DFT results

Q: What does revTPSS give for tetragonal CsCo2P2 (space group I4/mmm) (uniaxial strain ∥ [001]: +1.6%)?
A: The electronic DOS in a window of about ±0.2 eV centered on the Fermi energy is 0.455 states/eV per atom.

Task: estimate the LDA result for cubic Li2AgSn (space group Fm-3m).
Answer: electronic DOS in a window of about ±0.2 eV centered on the Fermi energy 0.268 states/eV per atom and average v_F 11.23 10⁵ m/s

Task: estimate the Stillinger-Weber (force field) result for Hg4SSe3 (space group Cm) (remark: without LO-TO splitting).
Answer: highest Γ-point phonon frequency 333 cm^-1

Task: estimate the optB88-vdW result for orthorhombic HfMoC (space group Fmmm).
Answer: atomic volume 13.1 Å3/atom

Q: What does LDA give for trigonal SrCaAu2Zn2 (space group P-3m1)?
A: The electronic DOS in a window of about ±0.2 eV centered on the Fermi energy is 0.572 states/eV per atom.

Q: What does r2SCAN give for hexagonal CoB (space group P63/mmc)?
A: The D_calc is 7.237 g/cm3, the mean nearest-neighbour distance is 1.961 Å, the lattice parameter a is 3.132 Å, the cell parameter along the c axis is 3.768 Å and the ⟨d_NN⟩ (Co site, 6-fold coordination) is 2.039 Å.
Experimentally, CoB (orthorhombic, Pnma) has a density of 7.25 g/cm³.

Q: What does PBEsol give for tetragonal ordered Hf0.5Zr1.5Pd (space group P4mm)?
A: The C33 is 161.7 GPa, the C44 is 71.28 GPa, the ν_H is 0.331, the longitudinal sound speed in the polycrystalline material is 4.673 km/s, the aggregate shear-wave velocity V_S is 2.350 km/s and the Debye temperature from elastic constants is 292.7 K.

Q: What does SG4 give for BaPbSe2 (space group P63/mmc)?
A: The incompressibility is 45 GPa.

Task: estimate the PBEsol result for orthorhombic Ti3Ta2NbV3Ru3 (space group Cmm2) (remark: without LO-TO splitting).
Answer: highest Γ-point phonon frequency 317 cm^-1

Q: What does r2SCAN give for tetragonal Ni2CuAl (space group I4/mmm) (under biaxial strain of -0.5% in the (001) plane)?
A: The lattice parameter a is 3.715 Å, the cell parameter along the c axis is 6.504 Å, the D_calc is 7.693 g/cm3, the mean nearest-neighbour distance is 2.469 Å, the distance from aluminum to the closest atom in its first coordination shell is 2.469 Å and the first-shell Al bond distance (max.) is 2.627 Å.

Task: estimate the PBEsol result for tetragonal Mg2ZnO3 (space group I4/mmm) (uniaxial strain ∥ [110]: +2.4%).
Answer: atomic volume 9.6 Å3/atom

Q: What does rVV10 give for trigonal Zr2SSeTe2 (space group P3m1)?
A: The ΔH_f is -1.17 eV atom⁻¹.

Q: What does r2SCAN give for Pb4MgSe4Te (space group Imm2) (on the lattice of Hg4MgSe4Te)?
A: The mean nearest-neighbour distance is 2.650 Å and the ⟨d_NN⟩ (Pb site, 4-fold coordination) is 2.760 Å.

Task: estimate the optPBE-vdW result for orthorhombic TiNbB4 (space group Pmmm) (superlattice with a 1 + 1 repeat).
Answer: atomic volume 9.0 Å3/atom

Task: estimate the PBEsol result for Ni2Al (space group I4/mmm).
Answer: atomic volume 11.2 Å3/atom

Task: estimate the r2SCAN result for orthorhombic La2AgPt5Al4 (space group Cmmm).
Answer: highest zone-center phonon frequency of the computed cell 390.4 cm^-1 and energy of mixing ΔE_mix (reference states: LaAg3Al2 and LaPt3Al2, both in space group P6/mmm) 10.72 meV per atom

Q: What does WC give for WC-type RuB (under biaxial strain of +1.2% in the (11-20) plane)?
A: The electronic DOS in a window of about ±0.2 eV centered on the Fermi energy is 0.280 states/eV per atom and the average v_F is 6.505 10⁵ m/s.

Task: estimate the PBEsol result for tetragonal MgCdGe2As4 (space group I-4) (+2% uniaxial deformation along [100], cell otherwise fixed).
Answer: min. optical phonon freq. at Γ (imag. as negative) 52.17 cm^-1

Q: What does PBEsol give for TaAu5 (space group C2/m) (at 3 GPa)?
A: The min. optical phonon freq. at Γ (imag. as negative) is 47.00 cm^-1.

Task: estimate the GLLB-SC result for rhombohedral ordered Sc0.5Al0.5N (space group R-3m).
Answer: calculated band gap 2.29 eV

Q: What does GLLB-SC give for tetragonal SiTe2 (space group I-42d)?
A: The calculated band gap is 2.01 eV.

Q: What does HISS give for tetragonal TiAg2Sb (space group P4/mmm)?
A: The atomic volume is 18.4 Å3/atom.

Task: estimate the r2SCAN result for HfNbF6 (space group Fm-3m) (remark: doubtful: a missing or small moment may come from starting with too little spin, or none).
Answer: electronic DOS in a window of about ±0.2 eV centered on the Fermi energy 1.351 states/eV per atom

Q: What does HISS+SOC give for Ca2ZnC3N6 (space group C2/m) (at 16 GPa)?
A: The calculated band gap is 5.67 eV.